First-principles data

[LAK on r²SCAN geometries] amorphous In-Ga-Zn-O (In:Ga:Zn = 3:2:1), O atom (bonded to 2 In and 2 Ga; 2.73 Å from the defect) at an O vacancy holding one H (charge -1; as H on metal; the missing O was bonded to 1 In, 1 Ga and 2 Zn; nearest metals Ga at 1.8 Å, Zn at 2.1 Å, In at 2.4 Å, Zn at 2.7 Å and Ga at 3.2 Å) (remark: such values missed their lab check; a learned potential made the glass; it may ionize in a larger cell; metals trap two of the electrons, and in HSE06 such forms are almost never as stable as charge +1): ¹⁷O quadrupole coupling constant (C_Q) = -3.22 MHz
[LAK on r²SCAN geometries] amorphous In-Zn oxide (In:Zn = 1:2), O atom (bonded to 2 In and 2 Zn; 2.99 Å from the defect) at an O vacancy with one H 2.5 Å away (charge -1; as H on metal; the missing O was bonded to 1 In and 3 Zn; the metals nearest to the vacant site are In at 1.6 Å, Zn at 1.8 Å, Zn at 1.8 Å, Zn at 2.1 Å and In at 3.4 Å) (remark: such values missed their lab check; a learned potential made the glass; it may ionize in a larger cell; metals trap two of the electrons, and in HSE06 such forms are almost never as stable as charge +1): ¹⁷O quadrupole coupling constant (C_Q) = -2.77 MHz
[r2SCAN] amorphous In-Ga-O with In:Ga = 3:1, O atom (bonded to 2 In and 1 Ga; 3.85 Å from the defect) at two interstitial H from a split H2 (charge 0; as one H on metal and a hydroxyl; the metals nearest to either H are In at 1.9 Å, In at 2.4 Å, Ga at 2.4 Å, In at 2.5 Å and In at 2.9 Å) (remark: such values missed their lab check; a learned potential made the glass): ¹⁷O quadrupole coupling constant (C_Q) = 3.70 MHz, asymmetry parameter of the nuclear quadrupole interaction = 0.63
[r2SCAN] amorphous In-Ga-Zn-O (In:Ga:Zn = 2:1:3), O atom (bonded to 1 In and 3 Zn; 2.61 Å from the defect) at an O vacancy holding one H (charge -1; as H on metal; the missing O was bonded to 1 In and 2 Zn; nearest metals Zn at 1.2 Å, In at 1.8 Å, Zn at 2.0 Å, Zn at 3.2 Å and Zn at 3.3 Å) (remark: such values missed their lab check; a learned potential made the glass; it may ionize in a larger cell; metals trap two of the electrons, and in HSE06 such forms are almost never as stable as charge +1): ¹⁷O quadrupole coupling constant (C_Q) = -2.75 MHz, asymmetry parameter of the nuclear quadrupole interaction = 0.76
[LAK on r²SCAN geometries] a-InGaZnO4 model prepared by cooling at 270 K/ps, O atom (bonded to 1 In and 2 Ga; 2.81 Å from the defect) at an O vacancy with one H 2.3 Å away (charge -1; as H on metal; the missing O was bonded to 2 In and 2 Zn; the metals nearest to the vacant site are Zn at 1.6 Å, In at 1.8 Å, Zn at 1.9 Å, In at 2.3 Å and Ga at 3.4 Å) (remark: such values missed their lab check; a learned potential made the glass; it may ionize in a larger cell; metals trap two of the electrons, and in HSE06 such forms are almost never as stable as charge +1): ¹⁷O quadrupole coupling constant (C_Q) = 3.75 MHz
[r2SCAN] amorphous In-Ga-Zn-O (In:Ga:Zn = 1:2:1), O atom (neighbours Ga at 1.82 Å (which has 4 O), In at 2.11 Å (5 O), In at 2.18 Å (5 O); 3.09 Å from the defect) at an O vacancy (charge 0; the missing O was bonded to 2 In and 1 Ga; nearest metals Zn at 1.5 Å, Ga at 1.8 Å, In at 2.2 Å, In at 2.4 Å and In at 3.7 Å) (remark: such values missed their lab check; a learned potential made the glass): ¹⁷O quadrupole coupling constant (C_Q) = 6.38 MHz, asymmetry parameter of the nuclear quadrupole interaction = 0.33
[LAK on r²SCAN geometries] amorphous In-Zn oxide (In:Zn = 1:3), O atom (bonded to 2 In and 2 Zn; 3.19 Å from the defect) at an O vacancy (charge 0; the missing O was bonded to 1 In and 3 Zn; nearest metals Zn at 1.6 Å, Zn at 1.8 Å, Zn at 1.8 Å, In at 2.6 Å and Zn at 3.1 Å) (remark: such values missed their lab check; a learned potential made the glass): ¹⁷O quadrupole coupling constant (C_Q) = -1.87 MHz
[HSE06 on r²SCAN geometries] amorphous In-Ga-Zn oxide (In:Ga:Zn = 2:1:2), O atom (bonded to 4 Zn; 3.68 Å from the defect) at an O vacancy holding two H (charge +2; as one H on metal and a hydroxyl; the missing O was bonded to 3 In and 1 Zn; nearest metals Zn at 1.9 Å, In at 2.1 Å, In at 2.2 Å, Ga at 3.7 Å and In at 3.8 Å) (remark: such values missed their lab check; a learned potential made the glass): ¹⁷O quadrupole coupling constant (C_Q) = -1.60 MHz
[LAK on r²SCAN geometries] amorphous In-Ga-Zn oxide (In:Ga:Zn = 4:1:1), O atom (bonded to 2 In and 1 Ga; 3.20 Å from the defect) at an O vacancy (charge 0; the missing O was bonded to 3 In; nearest metals In at 1.7 Å, In at 2.1 Å, In at 2.5 Å, In at 3.1 Å and In at 3.1 Å) (remark: such values missed their lab check; a learned potential made the glass; it may ionize in a larger cell): ¹⁷O quadrupole coupling constant (C_Q) = 4.27 MHz
[LAK on r²SCAN geometries] amorphous Ga-Zn-O with Ga:Zn = 1:2, O atom (bonded to 2 Ga and 1 Zn; to 3 Ga and 1 Zn without the defect; 3.45 Å from the defect) at an O vacancy (charge +2; the missing O was bonded to 1 Ga and 2 Zn; nearest metals Zn at 1.9 Å, Ga at 2.2 Å, Zn at 2.6 Å, Ga at 3.2 Å and Ga at 3.9 Å) (remark: such values missed their lab check; a learned potential made the glass; includes a lasting rearrangement of the glass): ¹⁷O quadrupole coupling constant (C_Q) = 4.71 MHz
[LAK on r²SCAN geometries] amorphous Ga-Zn-O with Ga:Zn = 5:1, O atom (bonded to 3 Ga; 3.68 Å from the defect) at an O vacancy holding two H (charge +2; as one H on metal and a hydroxyl; the missing O was bonded to 3 Ga; nearest metals Ga at 1.8 Å, Ga at 1.8 Å, Ga at 2.5 Å, Ga at 3.3 Å and Ga at 3.4 Å) (remark: such values missed their lab check; a learned potential made the glass): ¹⁷O quadrupole coupling constant (C_Q) = 4.87 MHz
[HSE06 on r²SCAN geometries] amorphous In-Ga-Zn-O (In:Ga:Zn = 1:3:6), O atom (bonded to 1 In and 2 Zn; 2.74 Å from the defect) at an O vacancy (charge +2; the missing O was bonded to 4 Zn; nearest metals Zn at 2.1 Å, Zn at 2.6 Å, Zn at 2.8 Å, Zn at 2.9 Å and Ga at 3.5 Å) (remark: such values missed their lab check; a learned potential made the glass): ¹⁷O quadrupole coupling constant (C_Q) = 4.60 MHz
[HSE06 on r²SCAN geometries] amorphous In-Zn-O with In:Zn = 2:1, O atom (bonded to 3 In and 1 Zn; 2.83 Å from the defect) at interstitial H (charge -1; as H on metal; nearest metals In at 1.9 Å, In at 2.0 Å, Zn at 2.5 Å, Zn at 2.8 Å and In at 3.0 Å) (remark: such values missed their lab check; a learned potential made the glass; usually not the lowest form at this charge): ¹⁷O quadrupole coupling constant (C_Q) = -1.10 MHz
[HSE06 on r²SCAN geometries] amorphous Ga-Zn-O with Ga:Zn = 2:1, O atom (bonded to 2 Ga and 1 Zn; 3.07 Å from the defect) (the lower in coupling of 2 such) at an O vacancy (charge +2; the missing O was bonded to 2 Ga and 1 Zn; nearest metals Ga at 2.3 Å, Zn at 2.3 Å, Ga at 2.4 Å, Ga at 3.1 Å and Ga at 3.4 Å) (remark: such values missed their lab check; a learned potential made the glass): ¹⁷O quadrupole coupling constant (C_Q) = 4.49 MHz
[r2SCAN] amorphous Ga-Zn-O with Ga:Zn = 1:1, O atom (bonded to 2 Ga and 2 Zn; 3.24 Å from the defect) at an O vacancy holding one H (charge +1; as H on metal; the missing O was bonded to 2 Ga and 1 Zn; nearest metals Ga at 1.8 Å, Zn at 2.1 Å, Ga at 2.8 Å, Zn at 2.9 Å and Ga at 3.2 Å) (remark: such values missed their lab check; a learned potential made the glass): ¹⁷O quadrupole coupling constant (C_Q) = 3.83 MHz, asymmetry parameter of the nuclear quadrupole interaction = 0.89
[HSE06 on r²SCAN geometries] amorphous In-Ga-Zn oxide (In:Ga:Zn = 3:1:2), O atom (bonded to 3 In and 1 Zn; to 4 In and 1 Zn without the defect; 3.67 Å from the defect) at interstitial H (charge +1; as a hydroxyl; nearest metals Ga at 2.3 Å, In at 2.7 Å, In at 2.7 Å, In at 2.9 Å and In at 2.9 Å) (remark: such values missed their lab check; a learned potential made the glass; includes a lasting rearrangement of the glass): ¹⁷O quadrupole coupling constant (C_Q) = 2.61 MHz
[HSE06 on r²SCAN geometries] amorphous In-Zn-O with In:Zn = 1:5, O atom (bonded to 1 In and 4 Zn; 2.50 Å from the defect) at an O vacancy holding one H (charge -1; as H on metal; the missing O was bonded to 4 Zn; nearest metals Zn at 1.7 Å, Zn at 1.8 Å, Zn at 1.9 Å, Zn at 2.1 Å and Zn at 3.2 Å) (remark: such values missed their lab check; a learned potential made the glass; it may ionize in a larger cell; metals trap two of the electrons, and in HSE06 such forms are almost never as stable as charge +1): ¹⁷O quadrupole coupling constant (C_Q) = -1.87 MHz
[LAK on r²SCAN geometries] amorphous In-Ga-Zn-O (In:Ga:Zn = 4:2:3), O atom (bonded to 1 In, 1 Ga and 1 Zn; 3.03 Å from the defect) at interstitial H (charge -1; as a hydroxyl; nearest metals Zn at 2.4 Å, In at 2.7 Å, In at 2.8 Å, In at 2.8 Å and Ga at 3.4 Å) (remark: such values missed their lab check; a learned potential made the glass; it may ionize in a larger cell; metals trap two of the electrons, and in HSE06 such forms are almost never as stable as charge +1; includes a lasting rearrangement of the glass): ¹⁷O quadrupole coupling constant (C_Q) = 2.79 MHz
[HSE06 on r²SCAN geometries] amorphous In-Zn-O with In:Zn = 5:1, O atom (bonded to 3 In; 2.35 Å from the defect) at interstitial H (charge +1; as a hydroxyl; nearest metals Zn at 2.3 Å, In at 2.4 Å, In at 2.4 Å, In at 2.6 Å and In at 3.7 Å) (remark: such values missed their lab check; a learned potential made the glass): ¹⁷O quadrupole coupling constant (C_Q) = 4.72 MHz
[HSE06 on r²SCAN geometries] amorphous In-Ga-Zn-O (In:Ga:Zn = 1:1:2), O atom (bonded to 3 In and 1 Zn; 2.56 Å from the defect) at an O vacancy holding one H (charge -1; as H on metal; the missing O was bonded to 1 In, 1 Ga and 2 Zn; nearest metals In at 1.6 Å, Ga at 1.6 Å, Zn at 2.5 Å, Ga at 2.9 Å and Zn at 2.9 Å) (remark: such values missed their lab check; a learned potential made the glass; metals trap two of the electrons, and in HSE06 such forms are almost never as stable as charge +1; the sign means little, as η is near 1): ¹⁷O quadrupole coupling constant (C_Q) = -2.06 MHz
[LAK on r²SCAN geometries] amorphous Ga2O3, O atom (bonded to 3 Ga; 2.63 Å from the defect) at an O vacancy holding one H (charge +1; as H on metal; the missing O was bonded to 3 Ga; nearest metals Ga at 1.6 Å, Ga at 2.8 Å, Ga at 3.0 Å, Ga at 3.1 Å and Ga at 3.3 Å) (remark: such values missed their lab check; a learned potential made the glass): ¹⁷O quadrupole coupling constant (C_Q) = 5.06 MHz
[r2SCAN] amorphous In-Ga-O with In:Ga = 1:2, O atom (bonded to 1 In and 2 Ga at 1.83 to 2.16 Å) (the higher in coupling of 2 such), defect-free quenched configuration #6 (remark: such values missed their lab check; a learned potential made the glass): ¹⁷O quadrupole coupling constant (C_Q) = 5.50 MHz, asymmetry parameter of the nuclear quadrupole interaction = 0.51
[LAK on r²SCAN geometries] amorphous In-Ga oxide (In:Ga = 1:1), O atom (bonded to 2 In and 1 Ga; 3.19 Å from the defect) at interstitial H (charge -1; as H on metal; nearest metals Ga at 1.6 Å, In at 2.0 Å, Ga at 2.7 Å, In at 2.7 Å and Ga at 3.3 Å) (remark: such values missed their lab check; a learned potential made the glass; usually not the lowest form at this charge): ¹⁷O quadrupole coupling constant (C_Q) = 4.71 MHz
[HSE06 on r²SCAN geometries] amorphous In-Ga-Zn-O (In:Ga:Zn = 3:1:1), O atom (bonded to 3 In and 1 Ga; 2.88 Å from the defect) at interstitial H (charge -1; as H on metal; nearest metals Ga at 1.8 Å, In at 1.9 Å, Zn at 3.0 Å, In at 3.4 Å and In at 3.4 Å) (remark: such values missed their lab check; a learned potential made the glass; usually not the lowest form at this charge): ¹⁷O quadrupole coupling constant (C_Q) = -1.79 MHz